Formula & Space group & Method & Result \\
\hline
triclinic RbSb$_2$(PO$_4$)(SO$_4$)$_2$ & P-1, no. 2 & r²SCAN & principal EFG component V$_{zz}$ at the Rb site 1.40 ×10²¹ V/m²; rubidium electric field gradient (EFG) asymmetry parameter 0.68; size of the Rb NMR quadrupolar coupling C$_Q$ 4.53 MHz; maximum rubidium nuclear quadrupole resonance (NQR) frequency 2.44 MHz; principal EFG component V$_{zz}$ at the P site -0.23 ×10²¹ V/m²; phosphorus electric field gradient (EFG) asymmetry parameter 0.68 \\
tetragonal Sr$_2$Cu$_3$GaAl$_4$ & P-4m2, no. 115 & r²SCAN & Sr-4d N(E$_F$) per eV per Sr atom 0.54; Cu-3d N(E$_F$) per eV per Cu atom 0.099; Ga-4s N(E$_F$) per eV per Ga atom 0.042; Ga-4p N(E$_F$) per eV per Ga atom 0.26; Al-3p N(E$_F$) per eV per Al atom 0.49 \\
tetragonal Nb$_3$Ru$_2$Au & P4/mmm, no. 123 & r²SCAN & average Bader volume of Nb 13.9 Å3; average Bader volume of Ru 18.0 Å3; average Bader volume of Au 21.3 Å3 \\
ZrNi4Al2 & P21/m & r²SCAN & formation energy -0.5 eV/atom \\
monoclinic RaMoN$_3$ & C2/m, no. 12 & HSE & computed E$_g$^dir 1.36 eV; computed SOC-corrected band gap 1.24 eV; computed direct band gap with SOC 1.36 eV \\
half-Heusler LuPtSb & F-43m & r²SCAN & bulk modulus B 114 GPa \\
orthorhombic Nd$_4$N$_2$Te$_3$ & Pnma, no. 62 & r2SCAN+rVV10 & atomic volume 27 Å³/atom \\
KGaAl2I8 & P-3 & r2SCAN+rVV10 & closest Al–I contact distance 2.54 Å; closest Ga–I contact distance 3.22 Å; closest K–I contact distance 4.20 Å \\
monoclinic SrInF$_5$ & C2/c, no. 15 & r2SCAN shifted to the HSE06 gap & 589 nm refractive index for polarization 42° off the c-axis 1.54; principal refractive index at 589 nm (45° from a) 1.56; refractive index n along [010] at λ = 589 nm 1.56 \\
monoclinic K$_2$Hg$_3$F$_8$ & C2/m, no. 12 & r2SCAN shifted to the HSE06 gap & refractive index at 589 nm nearly normal to the bc plane 1.53; 589 nm refractive index for polarization 6° off the c-axis 1.56; refractive index n along [010] at λ = 589 nm 1.57 \\
monoclinic Ba$_2$SrTeO$_6$ & C2/m, no. 12 & r²SCAN & VB1–VB2 splitting 0.02 eV \\
NpOBr2 & Cm & r2SCAN+rVV10 & b-axis hole effective mass 3.4 m_e; hole effective mass along a 12 m_e \\